crystal; symmetry; system; method; remark; total (electronic + ionic) dielectric constant; expt.
RbLi6BiO6; R-3m; on the lattice of KLi6BiO6; GGA-PBE; -; 9.4; -
Ga₂AlAs₃; P3m1; -; DFT-LDA; doubtful; 14.6; -
ordered Mg₀.₅Cd₀.₅S; P3m1; at the lattice parameters of MgCdSe₂; GGA-PBE; -; 10.4; -
Ga₆P₅As; P3m1; +6.75% [0001]/[1-100] shear strain; GGA-PBEsol; doubtful; 12.9; -
CdI2-type MgBr₂; P-3m1; (0001) biaxial strain, ε_∥ = +1%, ε_⊥ = 0; PBE+D3(BJ); -; 6.3; -
CsCl-type CsI; Pm-3m; -; GGA-PBE; -; 9.3; static permittivity = 6.49
ordered Ba₀.₅Sr₀.₅O; R-3m; (0001) plane strained biaxially by -3%; GGA-PBE; doubtful; 29.2; -
InAlPAs; Pmm2; at 1.5 GPa; GGA-PBE; doubtful; 13.1; -
InF₃; Pm-3m; at the lattice parameters of ScF₃; GGA-PBE; doubtful; 8.4; -
monoclinic Ga₂S₃; -; -; r²SCAN; -; 9.3; Ga2S3 (γ, F-43m): static permittivity = 7.5 (298 K, infrared reflectivity)
Hf3GeO8; P-43m; -; GGA-PBEsol; -; 20.6; -
MgBe2P2; P-3m1; -2.4% uniaxial strain along [11-20]; DFT-LDA; -; 16.3; -